DFT results

Calculations on an MFM capacitor at V = 0 (film: Pca21 Hf₀.₅Zr₀.₅O₂ (001), both electrodes: Mo (110)) (8 cation planes thick, ordered alloy, bcc Mo strained to fit the film, abrupt single-domain model, polarization counted from cubic fluorite, planes counted from the interface that the polarization points away from) with r2SCAN+rVV10 (remark: not checked against measurements) yield a layer-resolved density of states at EF for cation layer 7 of 0.0085 per eV per cation and a layer-resolved density of states at EF for cation layer 8 of 0.17 per eV per cation. Calculations on a CoAl(001)/BaTiO₃(001)/CoAl(001) capacitor (P4mm film, Co-terminated electrodes) under short-circuit boundary conditions (17 cation layers, TiO₂-terminated, CsCl-type CoAl strained to match the film, abrupt interfaces, single domain, layers numbered from the interface the polarization points away from) with r2SCAN+rVV10 (remark: not checked against measurements) yield a layer-resolved density of states at EF for cation layer 7 of 0.00015 per eV per cation, a layer-resolved density of states at EF for cation layer 8 of 2.8e-06 per eV per cation, a layer-resolved density of states at EF for cation layer 9 of 0.00015 per eV per cation, a layer-resolved density of states at EF for cation layer 10 of 7.8e-06 per eV per cation, a layer-resolved density of states at EF for cation layer 11 of 0.00097 per eV per cation and a layer-resolved density of states at EF for cation layer 12 of 5.8e-05 per eV per cation. Calculations on an IrAl(001)/PbTiO₃(001)/IrAl(001) capacitor (P4mm film, Ir-terminated electrodes) under short-circuit boundary conditions (17 cation layers, PbO-terminated, CsCl-type IrAl strained to match the film, abrupt interfaces, single domain, layers numbered from the interface the polarization points away from) with r2SCAN+rVV10 (remark: not checked against measurements; the electrode is strained by up to 8.3%) yield a layer-resolved density of states at EF for cation layer 7 of 5.8e-06 per eV per cation, a layer-resolved density of states at EF for cation layer 8 of 1.7e-06 per eV per cation, a layer-resolved density of states at EF for cation layer 9 of 4e-07 per eV per cation, a layer-resolved density of states at EF for cation layer 10 of 1.5e-06 per eV per cation, a layer-resolved density of states at EF for cation layer 11 of 1.6e-06 per eV per cation and a layer-resolved density of states at EF for cation layer 12 of 3.7e-05 per eV per cation. With r2SCAN+rVV10, we obtain for the TiN/o-Hf₀.₅Zr₀.₅O₂/TiN stack in short circuit ((001)-oriented Pca2_1 film, Ti-terminated (111) electrodes) (8 cation planes thick, ordered alloy, rock-salt TiN strained to fit the film, abrupt single-domain model, polarization counted from cubic fluorite, polarized from bottom to top, with one O vacancy between cation planes 4 and 5 from the bottom, on a site that is threefold in the bulk, one per 79 Å², neutral cell, planes counted from the interface that the polarization points away from) (remark: not checked against measurements; the film became distorted at an interface) a layer-resolved density of states at EF for cation layer 7 of 0.061 per eV per cation and a layer-resolved density of states at EF for cation layer 8 of 0.32 per eV per cation. Calculations on a shorted capacitor of polar (Pca21) Hf0.5Zr0.5O2 (001) between W(110) electrodes (8 cation planes thick, ordered alloy, bcc W strained to fit the film, abrupt single-domain model, polarization counted from cubic fluorite, with 1 O removed for each outermost cation at its top interface, polarized toward the top interface, planes counted from the interface that the polarization points away from) with r2SCAN+rVV10 (remark: not checked against measurements) yield a layer-resolved density of states at EF for cation layer 7 of 0.058 per eV per cation and a layer-resolved density of states at EF for cation layer 8 of 0.43 per eV per cation. With r2SCAN+rVV10, we obtain for the V(001)/P4mm-KNbO₃(001)/V(001) junction in short circuit (17 cation planes thick, ending in NbO2, bcc V strained to fit the film, abrupt single-domain model, planes counted from the interface that the polarization points away from) (remark: not checked against measurements; the electrode is strained by up to 5.8%) a layer-resolved density of states at EF for cation layer 7 of 0.00042 per eV per cation, a layer-resolved density of states at EF for cation layer 8 of 5.9e-06 per eV per cation, a layer-resolved density of states at EF for cation layer 9 of 0.00012 per eV per cation, a layer-resolved density of states at EF for cation layer 10 of 3.8e-06 per eV per cation, a layer-resolved density of states at EF for cation layer 11 of 0.00035 per eV per cation and a layer-resolved density of states at EF for cation layer 12 of 2e-05 per eV per cation. With r2SCAN+rVV10, we obtain for a RuAl(001)/BaTiO₃(001)/RuAl(001) capacitor (P4mm film, Ru-terminated electrodes) under short-circuit boundary conditions (17 cation layers, BaO-terminated, CsCl-type RuAl strained to match the film, abrupt interfaces, single domain, layers numbered from the interface the polarization points away from) (remark: not checked against measurements; the electrode is strained by up to 5.9%) a layer-resolved density of states at EF for cation layer 7 of 0.00036 per eV per cation, a layer-resolved density of states at EF for cation layer 8 of 0.035 per eV per cation, a layer-resolved density of states at EF for cation layer 9 of 0.00061 per eV per cation, a layer-resolved density of states at EF for cation layer 10 of 0.059 per eV per cation, a layer-resolved density of states at EF for cation layer 11 of 0.0010 per eV per cation and a layer-resolved density of states at EF for cation layer 12 of 0.099 per eV per cation. Calculations on an MFM capacitor at V = 0 (film: Pca21 Hf₀.₅Zr₀.₅O₂ (001), both electrodes: Ta (110)) (8 cation planes thick, ordered alloy, bcc Ta strained to fit the film, abrupt single-domain model, polarization counted from cubic fluorite, planes counted from the interface that the polarization points away from) with r2SCAN+rVV10 (remark: not checked against measurements) yield a layer-resolved density of states at EF for cation layer 7 of 0.013 per eV per cation and a layer-resolved density of states at EF for cation layer 8 of 0.21 per eV per cation. With r2SCAN+rVV10, we obtain for a parallel-plate capacitor of wurtzite-type Al₀.₆₇Sc₀.₃₃N(0001) with both Pt(111) plates grounded (monodomain layer 12 cation planes thick, lower-fraction cation ordered into zigzag chains, abrupt junctions, fcc Pt strained to be commensurate with the layer, plane index rising toward the interface P points to) (remark: not checked against measurements) a layer-resolved density of states at EF for cation layer 7 of 1.2e-05 per eV per cation, a layer-resolved density of states at EF for cation layer 8 of 3.5e-05 per eV per cation, a layer-resolved density of states at EF for cation layer 9 of 0.00034 per eV per cation, a layer-resolved density of states at EF for cation layer 10 of 0.00082 per eV per cation, a layer-resolved density of states at EF for cation layer 11 of 0.010 per eV per cation and a layer-resolved density of states at EF for cation layer 12 of 0.017 per eV per cation. With r2SCAN+rVV10, we obtain for a shorted capacitor of tetragonal (P4mm) PbTiO3 (001) between SrO-ended SrMoO3(001) electrodes (17 cation planes thick, ending in TiO2, cubic perovskite SrMoO3 strained to fit the film, abrupt single-domain model, planes counted from the interface that the polarization points away from) (remark: not checked against measurements) a layer-resolved density of states at EF for cation layer 7 of 0.00069 per eV per cation, a layer-resolved density of states at EF for cation layer 8 of 0.00042 per eV per cation, a layer-resolved density of states at EF for cation layer 9 of 0.035 per eV per cation, a layer-resolved density of states at EF for cation layer 10 of 0.0022 per eV per cation, a layer-resolved density of states at EF for cation layer 11 of 0.27 per eV per cation and a layer-resolved density of states at EF for cation layer 12 of 0.0050 per eV per cation. With r2SCAN+rVV10, we obtain for a shorted capacitor of tetragonal (P4mm) PbTiO3 (001) between Pd(001) electrodes (16 cation planes thick, ending in TiO2 below and PbO above, fcc Pd strained to fit the film, abrupt single-domain model, polarized away from the top interface, planes counted from the interface that the polarization points away from) (remark: not checked against measurements) a layer-resolved density of states at EF for cation layer 7 of 8.5e-05 per eV per cation, a layer-resolved density of states at EF for cation layer 8 of 3.3e-05 per eV per cation, a layer-resolved density of states at EF for cation layer 9 of 1.2e-05 per eV per cation, a layer-resolved density of states at EF for cation layer 10 of 4.4e-05 per eV per cation, a layer-resolved density of states at EF for cation layer 11 of 5.6e-05 per eV per cation and a layer-resolved density of states at EF for cation layer 12 of 0.00086 per eV per cation. Calculations on a parallel-plate capacitor of wurtzite-type GaN(0001) with both Cu(111) plates grounded (monodomain ferroelectric 8 cation layers thick, fcc Cu strained to be commensurate with it, sharp interfaces, layers indexed from the interface where P points into the film) with r2SCAN+rVV10 (remark: not checked against measurements) yield a layer-resolved density of states at EF for cation layer 7 of 0.015 per eV per cation and a layer-resolved density of states at EF for cation layer 8 of 0.076 per eV per cation. Calculations on a wurtzite AlN(0001) film sandwiched between N-terminated HfN(111) electrodes under short-circuit conditions (single-domain slab with 8 cation planes, rock-salt-structured HfN strained to match it, abrupt contacts, planes indexed in the direction of the polarization) with r2SCAN+rVV10 (remark: not checked against measurements) yield a layer-resolved density of states at EF for cation layer 7 of 0.00061 per eV per cation and a layer-resolved density of states at EF for cation layer 8 of 0.0055 per eV per cation. With r2SCAN+rVV10, we obtain for a shorted capacitor of wurtzite GaN (0001) between Ta-ended TaC(111) electrodes (8 cation planes thick, rock-salt TaC strained to fit the film, single domain, planes counted from the interface that the polarization points away from) (remark: not checked against measurements; an interface reacted) a layer-resolved density of states at EF for cation layer 7 of 0.065 per eV per cation and a layer-resolved density of states at EF for cation layer 8 of 0.17 per eV per cation. Calculations on a NiAl(001)/BaTiO₃(001)/NiAl(001) capacitor (P4mm film, Ni-terminated electrodes) under short-circuit boundary conditions (16 cation planes thick, ending in TiO2 below and BaO above, CsCl-type NiAl strained to fit the film, abrupt single-domain model, polarized toward the top interface, planes counted from the interface that the polarization points away from) with r2SCAN+rVV10 (remark: not checked against measurements) yield a layer-resolved density of states at EF for cation layer 7 of 6.4e-05 per eV per cation, a layer-resolved density of states at EF for cation layer 8 of 6.7e-07 per eV per cation, a layer-resolved density of states at EF for cation layer 9 of 1.3e-05 per eV per cation, a layer-resolved density of states at EF for cation layer 10 of 2.5e-07 per eV per cation, a layer-resolved density of states at EF for cation layer 11 of 7.2e-05 per eV per cation and a layer-resolved density of states at EF for cation layer 12 of 4.5e-06 per eV per cation. Calculations on a shorted capacitor of tetragonal (P4mm) BaTiO3 (001) between RuO2-ended SrRuO3(001) electrodes (17 cation planes thick, ending in BaO, cubic perovskite SrRuO3 strained to fit the film, abrupt single-domain model, with Ca in place of all the outermost cations at its top interface, polarized away from the top interface, planes counted from the interface that the polarization points away from) with r2SCAN+rVV10 (remark: not checked against measurements) yield a layer-resolved density of states at EF for cation layer 7 of 1.9e-06 per eV per cation, a layer-resolved density of states at EF for cation layer 8 of 3.9e-06 per eV per cation, a layer-resolved density of states at EF for cation layer 9 of 1.8e-07 per eV per cation, a layer-resolved density of states at EF for cation layer 10 of 1.2e-05 per eV per cation, a layer-resolved density of states at EF for cation layer 11 of 1.3e-06 per eV per cation and a layer-resolved density of states at EF for cation layer 12 of 0.00022 per eV per cation.